Relaxed structures from a DFT study of Zn on Al's site next to a vacancy of O in Al2O3 (R-3c)

They can include metastable forms and reference structures, such as a clean host or a free molecule. Learned potentials proposed many of the starting structures, and made any amorphous part.

A periodic cell (Al75O113Zn, charge +1), relaxed in HSE06:
189
Lattice="4.7529 10.9763 -4.3267 7.1293 -9.6043 -4.3267 -11.8822 -1.372 -4.3267" pbc="T T T"
O -0.734 -1.494 -11.893
O 1.637 0.121 -11.915
O -0.924 1.364 -11.896
Al -0.003 -0.01 -11.05
Al 0.007 -2.741 -10.568
Al -2.38 1.372 -10.556
Al 2.377 1.37 -10.577
O -3.817 -4.137 -9.756
O -1.612 -5.325 -9.713
O 0.925 -4.113 -9.728
O 3.108 -2.861 -9.736
O -1.648 -2.848 -9.735
O -4.019 -1.267 -9.74
O 0.731 -1.259 -9.739
O 5.486 -1.267 -9.741
O -1.453 0.001 -9.734
O 3.299 0 -9.748
O -4.024 1.257 -9.727
O 0.728 1.263 -9.745
O 5.476 1.259 -9.737
O -1.643 2.861 -9.735
O 3.102 2.859 -9.745
O -3.832 4.117 -9.728
O 0.921 4.118 -9.743
O -1.647 5.376 -9.734
Al -4.758 -5.484 -8.897
Al 0.032 -5.475 -8.865
Al -2.374 -1.365 -8.891
Al 2.381 -1.368 -8.899
Al 7.125 -1.384 -8.897
Al -4.747 2.74 -8.891
Al 0.007 2.742 -8.894
Al 4.747 2.742 -8.895
Al -2.378 6.861 -8.893
Al -2.366 -4.098 -8.396
Al 2.381 -4.108 -8.412
Al -4.754 -0.006 -8.409
Al 0.005 0.002 -8.409
Al 4.752 0.003 -8.412
Al 9.505 -0.006 -8.416
Al -2.372 4.117 -8.408
Al 2.377 4.113 -8.414
Al -4.758 8.228 -8.411
Al -4.756 -8.242 -8.344
O -0.931 -9.598 -7.587
O -3.103 -8.34 -7.585
O -0.732 -6.752 -7.588
O -5.474 -6.749 -7.578
O -3.292 -5.5 -7.599
O 1.46 -5.488 -7.569
O -5.474 -4.236 -7.578
O -0.72 -4.225 -7.561
O 4.033 -4.231 -7.572
O 6.416 -2.653 -7.573
O -3.1 -2.634 -7.572
O 1.651 -2.634 -7.573
O -5.646 -1.392 -7.576
O -0.921 -1.368 -7.572
O 3.842 -1.392 -7.603
O 8.587 -1.39 -7.581
O -3.104 -0.112 -7.57
O 1.65 -0.112 -7.582
O 6.404 -0.122 -7.573
O -5.474 1.491 -7.568
O -0.737 1.488 -7.584
O 4.025 1.498 -7.581
O 8.775 1.475 -7.566
O -3.298 2.748 -7.57
O 1.453 2.744 -7.578
O 6.208 2.746 -7.566
O -5.489 4.001 -7.56
O -0.72 4.009 -7.56
O 4.03 4.023 -7.579
O 8.767 3.998 -7.553
O -7.865 5.579 -7.57
O -3.101 5.598 -7.566
O 1.651 5.594 -7.561
O -5.678 6.854 -7.563
O -0.92 6.861 -7.569
O -3.108 8.12 -7.574
Al 4.764 5.509 -6.751
Al -7.135 -6.861 -6.724
Al -2.371 -6.858 -6.725
Al 2.365 -6.867 -6.721
Al -4.746 -2.749 -6.732
Al 0.003 -2.735 -6.726
Al 4.761 -2.734 -6.735
Al 9.511 -2.72 -6.727
Al -7.116 1.36 -6.732
Al -2.378 1.372 -6.737
Al 2.376 1.367 -6.704
Al 7.126 1.366 -6.726
Al -4.749 5.49 -6.725
Al -0.002 5.497 -6.736
Al -2.38 9.603 -6.734
Al -7.118 -1.373 -6.253
Al 2.385 -1.382 -6.267
Al 7.133 -1.374 -6.252
Al -0.008 2.735 -6.26
Al 4.762 2.747 -6.259
Al 2.373 6.899 -6.278
Al 2.368 -9.607 -6.245
Al -4.754 -5.486 -6.248
Al 0 -5.48 -6.236
Al 4.684 -5.449 -6.239
Al -2.376 -1.366 -6.246
Al -4.755 2.742 -6.249
Al -2.375 6.858 -6.248
Al 7.136 6.861 -6.244
Al -9.442 2.859 -6.138
O 7.866 -5.637 -5.476
O 3.173 0.067 -5.505
O -8.647 1.369 -5.474
O 3.091 -8.122 -5.398
O 0.912 -6.86 -5.408
O -1.654 -5.598 -5.415
O 3.077 -5.595 -5.399
O -8.777 -4.004 -5.406
O -4.022 -4.009 -5.413
O 0.725 -4 -5.404
O 5.484 -4.013 -5.411
O 3.304 -2.755 -5.415
O -6.207 -2.747 -5.409
O -1.458 -2.739 -5.413
O -8.786 -1.481 -5.419
O -4.025 -1.485 -5.404
O 0.732 -1.483 -5.41
O 5.496 -1.499 -5.412
O -6.406 0.121 -5.384
O -1.653 0.118 -5.403
O -3.84 1.374 -5.405
O 0.879 1.379 -5.43
O 5.683 1.374 -5.413
O -6.428 2.634 -5.419
O -1.66 2.636 -5.412
O 3.097 2.704 -5.446
O -4.031 4.224 -5.404
O 0.753 4.18 -5.352
O 5.471 4.235 -5.393
O -1.441 5.472 -5.401
O 3.333 5.561 -5.435
O 0.743 6.722 -5.398
O 5.492 6.755 -5.402
O 3.103 8.354 -5.408
O 0.918 9.599 -5.408
O 5.598 -6.832 -5.342
Al 2.46 4.22 -4.718
Al -2.373 -4.112 -4.579
Al 2.366 -4.105 -4.558
Al -9.514 -0.008 -4.576
Al -4.754 -0.004 -4.562
Al 0.009 0.005 -4.573
Al 4.764 -0.005 -4.58
Al -2.387 4.105 -4.572
Al 4.751 8.23 -4.561
Al 4.717 -8.252 -4.533
Al 2.367 -6.859 -4.077
Al -4.759 -2.741 -4.091
Al -0.004 -2.729 -4.088
Al 4.75 -2.742 -4.086
Zn 2.429 1.279 -4.054
Al -7.116 1.367 -4.076
Al -2.392 1.372 -4.101
Al -0.003 5.46 -4.08
Al 4.78 5.5 -4.094
O -0.924 -4.103 -3.258
O 4.02 -1.26 -3.253
O 3.74 4.059 -3.261
O 1.652 -5.375 -3.239
O 3.835 -4.118 -3.243
O -3.115 -2.856 -3.244
O 1.645 -2.863 -3.241
O -5.484 -1.259 -3.244
O -0.766 -1.262 -3.248
O 1.372 -0.079 -3.202
O -3.306 0.008 -3.241
O 4.144 1.248 -3.216
O -5.482 1.264 -3.239
O -0.738 1.289 -3.238
O -3.108 2.858 -3.232
O -0.915 4.084 -3.23
O 1.658 5.258 -3.239
Al -2.395 -1.363 -2.406
Al 2.376 -1.384 -2.398
Al -0.249 2.713 -2.251
Al -0.01 -0.043 -1.926
O 0.914 -1.384 -1.057
O -1.655 -0.1 -1.077
O 0.709 1.51 -1.134

A periodic cell (Al75O113Zn, net moment 1 μB), relaxed in HSE06:
189
Lattice="4.7529 10.9763 -4.3267 7.1293 -9.6043 -4.3267 -11.8822 -1.372 -4.3267" pbc="T T T"
O -0.726 -1.487 -11.9
O 1.661 0.099 -11.878
O -0.922 1.37 -11.891
Al -0.001 0.008 -11.064
Al 0.003 -2.736 -10.577
Al -2.374 1.375 -10.58
Al 2.37 1.377 -10.578
O -1.617 -5.331 -9.719
O -3.821 -4.113 -9.741
O 0.925 -4.109 -9.732
O 3.103 -2.851 -9.741
O -1.648 -2.843 -9.737
O -4.031 -1.261 -9.737
O 0.727 -1.258 -9.734
O 5.481 -1.258 -9.738
O -1.457 0.003 -9.733
O 3.3 0.006 -9.731
O -4.031 1.258 -9.731
O 0.728 1.261 -9.726
O 5.479 1.261 -9.733
O -1.649 2.857 -9.727
O 3.106 2.856 -9.729
O -3.834 4.116 -9.728
O 0.924 4.117 -9.727
O -1.647 5.376 -9.732
Al -4.749 -5.483 -8.884
Al 0.023 -5.475 -8.874
Al -2.38 -1.363 -8.898
Al 2.377 -1.37 -8.901
Al 7.128 -1.369 -8.897
Al -4.751 2.743 -8.892
Al -0.002 2.744 -8.896
Al 4.755 2.746 -8.895
Al -2.376 6.858 -8.896
Al -4.759 -8.237 -8.5
Al -2.371 -4.1 -8.399
Al 2.38 -4.11 -8.41
Al -4.755 0.005 -8.414
Al -0.005 -0.002 -8.418
Al 4.753 -0.002 -8.414
Al 9.507 0.006 -8.419
Al -2.378 4.115 -8.414
Al 2.376 4.119 -8.417
Al -4.754 8.231 -8.411
O -0.917 -9.599 -7.576
O -3.103 -8.349 -7.566
O -5.467 -6.742 -7.566
O -0.733 -6.747 -7.577
O -3.285 -5.466 -7.553
O 1.455 -5.488 -7.571
O -5.479 -4.221 -7.572
O -0.722 -4.223 -7.564
O 4.005 -4.217 -7.575
O -3.11 -2.626 -7.572
O 1.646 -2.628 -7.573
O 6.404 -2.619 -7.576
O -5.679 -1.368 -7.572
O -0.924 -1.374 -7.577
O 3.832 -1.374 -7.574
O 8.586 -1.375 -7.578
O -3.111 -0.11 -7.578
O 1.645 -0.112 -7.572
O 6.401 -0.107 -7.572
O -5.496 1.485 -7.571
O -0.724 1.483 -7.566
O 4.022 1.487 -7.565
O 8.775 1.479 -7.569
O -3.303 2.742 -7.569
O 1.456 2.747 -7.565
O 6.202 2.745 -7.566
O -5.49 4.002 -7.565
O -0.724 4.003 -7.564
O 4.018 4.003 -7.556
O -7.863 5.592 -7.571
O -3.106 5.6 -7.574
O 1.645 5.596 -7.562
O -5.677 6.855 -7.573
O -0.92 6.866 -7.577
O -3.103 8.12 -7.571
O 8.76 3.998 -7.542
Al 2.369 1.369 -6.761
Al -7.116 -6.867 -6.738
Al -2.386 -6.865 -6.735
Al 2.39 -6.855 -6.724
Al 4.752 -2.76 -6.734
Al -4.757 -2.745 -6.728
Al -0.001 -2.739 -6.728
Al 9.506 -2.723 -6.725
Al -7.144 1.363 -6.73
Al -2.379 1.367 -6.727
Al 7.132 1.373 -6.732
Al -4.751 5.489 -6.727
Al -0.01 5.496 -6.736
Al 4.761 5.493 -6.737
Al -2.379 9.607 -6.731
Al -4.752 -5.492 -6.251
Al -2.383 -1.377 -6.257
Al 2.378 -1.388 -6.261
Al 7.128 -1.372 -6.254
Al -2.379 6.866 -6.256
Al 2.374 6.877 -6.265
Al 7.137 6.857 -6.251
Al 2.377 -9.604 -6.249
Al -0.001 -5.488 -6.242
Al 4.804 -5.525 -6.24
Al -7.134 -1.38 -6.245
Al -4.757 2.742 -6.246
Al -0.006 2.739 -6.247
Al 4.756 2.742 -6.25
Al -9.477 2.826 -6.147
O 3.096 -8.126 -5.401
O 0.917 -6.859 -5.405
O -1.647 -5.602 -5.402
O 3.109 -5.604 -5.41
O 7.927 -5.557 -5.353
O -8.776 -4.008 -5.408
O -4.027 -4.004 -5.405
O 0.732 -4.006 -5.406
O 5.487 -4 -5.407
O -6.21 -2.746 -5.411
O -1.457 -2.749 -5.416
O 3.3 -2.745 -5.407
O -8.77 -1.491 -5.403
O -4.032 -1.485 -5.412
O 0.73 -1.486 -5.412
O 5.486 -1.488 -5.411
O -6.413 0.115 -5.412
O -1.663 0.098 -5.433
O 3.123 0.099 -5.429
O -8.608 1.374 -5.436
O -3.84 1.371 -5.409
O 0.928 1.369 -5.389
O 5.668 1.371 -5.406
O -6.417 2.636 -5.413
O -1.648 2.629 -5.405
O 3.085 2.633 -5.379
O -4.028 4.228 -5.41
O 0.742 4.201 -5.374
O 5.468 4.227 -5.395
O -1.452 5.497 -5.433
O 3.31 5.515 -5.417
O 0.735 6.739 -5.402
O 5.484 6.748 -5.408
O 3.103 8.341 -5.407
O 0.918 9.599 -5.411
O 5.632 -6.851 -5.334
Al 4.756 -8.225 -4.562
Al -2.378 -4.115 -4.574
Al 2.387 -4.124 -4.572
Al -9.507 -0.008 -4.555
Al -4.757 0 -4.566
Al -0.031 -0.026 -4.562
Al 4.777 -0.019 -4.568
Al -2.377 4.128 -4.559
Al 2.415 4.179 -4.621
Al 4.754 8.239 -4.574
Al 2.411 1.273 -4.157
Al 2.382 -6.862 -4.085
Al 0.008 -2.758 -4.086
Al 4.755 -2.754 -4.089
Al -4.754 -2.741 -4.089
Al -7.125 1.376 -4.081
Al -2.381 1.367 -4.082
Al -0.015 5.499 -4.087
Al 4.763 5.498 -4.085
O -0.923 -4.124 -3.25
O 1.468 -0.006 -3.252
O -0.759 1.149 -3.284
O 4.009 1.257 -3.251
O -0.973 4.199 -3.278
O 1.65 -5.381 -3.243
O 3.836 -4.122 -3.244
O -3.106 -2.857 -3.246
O 1.656 -2.863 -3.245
O -5.487 -1.259 -3.248
O -0.723 -1.301 -3.245
O 4.026 -1.263 -3.249
O -3.308 -0.008 -3.249
O -5.481 1.266 -3.245
O -3.1 2.85 -3.244
O 3.771 4.091 -3.244
O 1.649 5.323 -3.236
Zn 0.173 2.747 -2.634
Al -2.368 -1.367 -2.407
Al 2.374 -1.379 -2.395
Al -0.005 0.029 -1.918
O 0.923 -1.372 -1.085
O -1.655 -0.119 -1.08
O 0.761 1.438 -1.043

A periodic cell (Al75O113Zn, charge -1), relaxed in HSE06:
189
Lattice="4.7529 10.9763 -4.3267 7.1293 -9.6043 -4.3267 -11.8822 -1.372 -4.3267" pbc="T T T"
O -0.725 -1.488 -11.894
O 1.644 0.106 -11.898
O -0.913 1.37 -11.894
Al -0.003 0 -11.055
Al 0.001 -2.743 -10.579
Al -2.382 1.375 -10.581
Al 2.378 1.366 -10.576
O -1.65 -5.376 -9.732
O -3.831 -4.115 -9.736
O 0.92 -4.121 -9.736
O -1.645 -2.859 -9.729
O 3.102 -2.856 -9.74
O -4.027 -1.264 -9.728
O 0.73 -1.265 -9.732
O 5.48 -1.26 -9.734
O -1.45 -0.001 -9.727
O 3.295 -0.004 -9.734
O -4.027 1.258 -9.729
O 0.73 1.256 -9.734
O 5.47 1.264 -9.736
O -1.648 2.854 -9.732
O 3.089 2.855 -9.732
O -3.831 4.118 -9.728
O 0.91 4.113 -9.735
O -1.648 5.376 -9.733
Al -4.762 -5.49 -8.902
Al -0.008 -5.485 -8.889
Al -2.378 -1.372 -8.892
Al 2.381 -1.374 -8.892
Al 7.133 -1.353 -8.904
Al -4.752 2.743 -8.901
Al -0.004 2.738 -8.895
Al 4.748 2.748 -8.884
Al -2.378 6.859 -8.896
Al -4.759 -8.233 -8.419
Al -2.379 -4.121 -8.412
Al 2.375 -4.124 -8.417
Al -4.752 -0.002 -8.419
Al -0.001 -0.006 -8.412
Al 4.754 0.005 -8.417
Al 9.503 0.007 -8.414
Al -2.375 4.115 -8.419
Al 2.367 4.115 -8.405
Al -4.751 8.231 -8.412
O -0.936 -9.613 -7.574
O -3.109 -8.346 -7.573
O -5.482 -6.746 -7.573
O -0.728 -6.747 -7.569
O -3.298 -5.49 -7.57
O -5.478 -4.226 -7.575
O -0.71 -4.246 -7.564
O 4.033 -4.212 -7.585
O -3.101 -2.638 -7.569
O 1.649 -2.637 -7.571
O 6.406 -2.622 -7.573
O -5.674 -1.375 -7.576
O -0.919 -1.381 -7.569
O 3.833 -1.372 -7.572
O 8.588 -1.37 -7.571
O -3.102 -0.114 -7.571
O 1.647 -0.116 -7.569
O 6.404 -0.105 -7.573
O -5.481 1.484 -7.574
O -0.725 1.478 -7.577
O 4.016 1.479 -7.57
O -3.296 2.741 -7.578
O 1.451 2.739 -7.571
O 6.193 2.75 -7.563
O -5.481 4.005 -7.573
O -0.725 4.005 -7.576
O 8.783 4.003 -7.56
O -7.855 5.599 -7.567
O -3.101 5.602 -7.576
O 1.642 5.603 -7.569
O -5.673 6.858 -7.57
O -0.922 6.86 -7.573
O -3.103 8.123 -7.571
O 8.8 1.463 -7.53
O 3.993 4.002 -7.541
Zn 2.148 -6.463 -7.233
Al -7.141 -6.867 -6.741
Al -2.39 -6.868 -6.726
Al 0.005 -2.754 -6.724
Al 4.757 -2.752 -6.728
Al -4.754 -2.743 -6.729
Al 9.506 -2.741 -6.73
Al -7.129 1.364 -6.731
Al -2.372 1.374 -6.725
Al 2.377 1.369 -6.728
Al 7.129 1.39 -6.745
Al -4.747 5.485 -6.734
Al -0.003 5.49 -6.728
Al 4.765 5.481 -6.74
Al -2.356 9.613 -6.731
Al -4.761 -5.489 -6.253
Al -7.133 -1.377 -6.256
Al 7.129 -1.366 -6.255
Al -9.506 2.743 -6.251
Al -4.748 2.742 -6.26
Al 0.006 2.745 -6.255
Al 4.757 2.747 -6.254
Al -2.376 6.864 -6.251
Al 7.128 6.853 -6.254
Al 2.381 -9.487 -6.246
Al -0.032 -5.514 -6.187
Al 4.699 -5.522 -6.247
Al -2.378 -1.371 -6.247
Al 2.379 -1.374 -6.247
Al 2.38 6.862 -6.246
O 5.686 -6.861 -5.407
O -1.682 -5.597 -5.4
O 7.864 -5.597 -5.405
O 3.131 -5.541 -5.352
O -8.784 -4.003 -5.404
O -4.032 -4.004 -5.408
O 0.725 -4.007 -5.415
O 5.478 -4.006 -5.413
O -6.213 -2.749 -5.416
O -1.459 -2.748 -5.408
O 3.296 -2.733 -5.401
O -8.781 -1.485 -5.41
O -4.028 -1.482 -5.411
O 0.725 -1.485 -5.407
O 5.482 -1.482 -5.409
O -6.413 0.104 -5.433
O -1.648 0.11 -5.41
O 3.103 0.11 -5.408
O -8.586 1.373 -5.406
O -3.832 1.375 -5.413
O 0.923 1.37 -5.409
O 5.672 1.371 -5.406
O -6.399 2.639 -5.407
O -1.631 2.631 -5.433
O 3.104 2.629 -5.403
O -4.008 4.229 -5.431
O 0.736 4.231 -5.415
O 5.478 4.23 -5.401
O -1.448 5.493 -5.414
O 3.298 5.492 -5.402
O 0.731 6.755 -5.407
O 5.479 6.752 -5.404
O 3.104 8.343 -5.406
O 0.92 9.617 -5.414
O 3.134 -8.175 -5.308
O 0.839 -6.836 -5.334
Al 4.747 -8.232 -4.556
Al -2.39 -4.11 -4.558
Al 2.379 -4.117 -4.555
Al -9.511 -0.003 -4.566
Al -4.769 0.004 -4.554
Al -0.006 0.002 -4.564
Al 4.753 0 -4.57
Al -2.349 4.111 -4.562
Al 2.379 4.116 -4.568
Al 4.751 8.234 -4.568
Al 2.381 -6.864 -4.231
Al -4.758 -2.738 -4.084
Al -0.005 -2.741 -4.082
Al 4.751 -2.747 -4.089
Al -7.134 1.355 -4.083
Al -2.384 1.386 -4.074
Al 2.373 1.372 -4.087
Al 0.009 5.501 -4.084
Al 4.753 5.488 -4.09
O -5.482 -1.276 -3.254
O -5.519 1.205 -3.282
O 4.02 1.259 -3.25
O -3.016 2.89 -3.286
O 1.653 -5.37 -3.238
O -0.923 -4.119 -3.246
O 3.838 -4.092 -3.216
O -3.105 -2.854 -3.246
O 1.642 -2.849 -3.244
O -0.736 -1.26 -3.243
O 4.024 -1.258 -3.245
O -3.296 0.012 -3.247
O 1.455 -0.002 -3.246
O -0.72 1.26 -3.248
O 1.65 2.857 -3.244
O -0.887 4.138 -3.249
O 3.834 4.115 -3.241
O 1.658 5.381 -3.245
Al -2.397 -1.358 -2.396
Al 2.374 -1.374 -2.402
Al -0.009 2.756 -2.407
Al -0.004 0.003 -1.922
O 0.92 -1.371 -1.08
O -1.638 -0.115 -1.072
O 0.732 1.484 -1.084

A periodic cell (Al75O113Zn, charge +1), relaxed in DD-r2SCAN (32.2% exact exchange):
189
Lattice="4.7188 10.8976 -4.2966 7.0782 -9.5354 -4.2966 -11.797 -1.3622 -4.2966" pbc="T T T"
O -0.729 -1.484 -11.812
O 1.625 0.118 -11.833
O -0.916 1.353 -11.815
Al -0.002 -0.01 -10.974
Al 0.007 -2.723 -10.497
Al -2.363 1.361 -10.486
Al 2.36 1.36 -10.505
O -3.791 -4.108 -9.69
O 0.918 -4.084 -9.662
O -1.636 -2.828 -9.669
O 3.086 -2.841 -9.67
O -3.989 -1.259 -9.674
O 0.727 -1.251 -9.673
O 5.447 -1.259 -9.674
O -1.443 0 -9.668
O 3.275 -0.001 -9.681
O -3.995 1.248 -9.662
O 5.437 1.25 -9.671
O 0.723 1.254 -9.678
O -1.631 2.839 -9.669
O 3.08 2.837 -9.678
O -3.805 4.086 -9.662
O 0.914 4.088 -9.676
O -1.635 5.337 -9.668
O -1.6 -5.288 -9.647
Al -4.723 -5.445 -8.836
Al 0.032 -5.436 -8.804
Al -2.357 -1.356 -8.83
Al 2.364 -1.36 -8.838
Al 7.074 -1.374 -8.836
Al -4.712 2.719 -8.83
Al 0.007 2.722 -8.833
Al 4.713 2.722 -8.833
Al -2.361 6.811 -8.832
Al 2.364 -4.079 -8.356
Al -4.72 -0.006 -8.353
Al 0.005 0.001 -8.353
Al 4.717 0.002 -8.356
Al 9.437 -0.006 -8.359
Al -2.355 4.087 -8.352
Al 2.36 4.082 -8.358
Al -4.723 8.168 -8.355
Al -4.722 -8.184 -8.29
Al -2.348 -4.069 -8.34
O 3.815 -1.382 -7.551
O -0.923 -9.53 -7.535
O -3.081 -8.28 -7.534
O -5.435 -6.702 -7.527
O -0.727 -6.705 -7.536
O -3.267 -5.462 -7.548
O 1.45 -5.449 -7.518
O -5.435 -4.205 -7.526
O -0.715 -4.195 -7.509
O 4.004 -4.201 -7.521
O -3.078 -2.616 -7.52
O 1.639 -2.616 -7.522
O 6.369 -2.636 -7.521
O -5.605 -1.383 -7.525
O -0.913 -1.359 -7.52
O 8.526 -1.38 -7.53
O -3.082 -0.111 -7.519
O 1.638 -0.112 -7.531
O 6.358 -0.121 -7.522
O -5.435 1.479 -7.517
O -0.732 1.476 -7.533
O 3.996 1.486 -7.529
O 8.712 1.463 -7.515
O -3.273 2.728 -7.519
O 1.444 2.724 -7.526
O 6.164 2.725 -7.515
O -5.45 3.972 -7.509
O -0.715 3.98 -7.51
O 4.001 3.994 -7.527
O 8.704 3.969 -7.503
O -7.808 5.538 -7.519
O -3.079 5.556 -7.515
O 1.639 5.553 -7.51
O -5.636 6.804 -7.512
O -0.913 6.811 -7.518
O -3.085 8.062 -7.523
Al -7.083 -6.812 -6.678
Al -2.354 -6.81 -6.679
Al 2.349 -6.819 -6.675
Al -4.712 -2.73 -6.686
Al 0.003 -2.716 -6.68
Al 4.727 -2.715 -6.689
Al 9.442 -2.702 -6.681
Al -7.065 1.348 -6.687
Al -2.361 1.362 -6.69
Al 2.359 1.356 -6.659
Al 7.075 1.356 -6.68
Al -4.715 5.45 -6.679
Al -0.002 5.456 -6.69
Al 4.73 5.469 -6.705
Al -2.363 9.533 -6.688
Al 2.351 -9.539 -6.204
Al -4.72 -5.448 -6.207
Al 0.001 -5.441 -6.195
Al 4.651 -5.411 -6.197
Al -7.066 -1.363 -6.212
Al -2.359 -1.357 -6.205
Al 2.368 -1.373 -6.225
Al 7.082 -1.365 -6.21
Al -4.721 2.721 -6.208
Al -0.008 2.714 -6.219
Al 4.727 2.726 -6.217
Al -2.357 6.808 -6.206
Al 2.357 6.849 -6.236
Al 7.085 6.811 -6.203
Al -9.373 2.838 -6.098
O 3.15 0.066 -5.466
O 3.07 -8.065 -5.363
O 0.905 -6.812 -5.372
O -1.641 -5.558 -5.379
O 3.056 -5.555 -5.363
O 7.81 -5.597 -5.44
O -8.714 -3.977 -5.37
O -3.992 -3.981 -5.376
O 0.721 -3.973 -5.368
O 5.445 -3.986 -5.375
O -6.162 -2.729 -5.372
O -1.448 -2.72 -5.376
O 3.28 -2.736 -5.379
O -8.722 -1.47 -5.382
O -3.995 -1.474 -5.367
O 0.727 -1.472 -5.374
O 5.457 -1.488 -5.375
O -1.641 0.116 -5.367
O -8.585 1.358 -5.436
O -3.813 1.363 -5.369
O 0.872 1.368 -5.392
O 5.641 1.364 -5.377
O -6.382 2.615 -5.384
O -1.647 2.616 -5.375
O 3.074 2.684 -5.406
O -4.002 4.192 -5.368
O 5.432 4.203 -5.357
O -1.431 5.432 -5.365
O 3.308 5.52 -5.398
O 0.739 6.674 -5.361
O 5.454 6.706 -5.366
O 3.081 8.292 -5.372
O 0.911 9.53 -5.371
O 5.559 -6.785 -5.307
O -6.36 0.118 -5.349
O 0.748 4.149 -5.317
Al 2.442 4.19 -4.686
Al 4.683 -8.193 -4.503
Al -2.356 -4.083 -4.547
Al 2.35 -4.076 -4.527
Al -9.446 -0.009 -4.545
Al -4.719 -0.004 -4.531
Al 0.009 0.004 -4.541
Al 4.73 -0.006 -4.548
Al -2.37 4.075 -4.541
Al 4.717 8.17 -4.53
Al 2.35 -6.811 -4.051
Al -4.725 -2.722 -4.064
Al -0.003 -2.71 -4.062
Al 4.716 -2.723 -4.06
Al -7.065 1.357 -4.051
Al -2.375 1.361 -4.075
Al -0.004 5.421 -4.054
Al 4.746 5.459 -4.067
Zn 2.412 1.27 -4.029
O 1.64 -5.338 -3.218
O -0.916 -4.074 -3.236
O 3.808 -4.089 -3.222
O -3.093 -2.835 -3.223
O 1.633 -2.842 -3.219
O -5.444 -1.252 -3.223
O -0.76 -1.254 -3.227
O 3.991 -1.253 -3.231
O 1.364 -0.077 -3.181
O -3.281 0.007 -3.22
O 4.113 1.239 -3.195
O -5.443 1.255 -3.218
O -0.732 1.28 -3.218
O -3.086 2.836 -3.211
O 3.713 4.029 -3.24
O -0.907 4.054 -3.209
O 1.645 5.221 -3.217
Al -2.377 -1.354 -2.39
Al 2.359 -1.374 -2.382
Al -0.245 2.693 -2.237
Al -0.009 -0.043 -1.915
O 0.907 -1.374 -1.051
O -1.642 -0.099 -1.072
O 0.705 1.498 -1.128
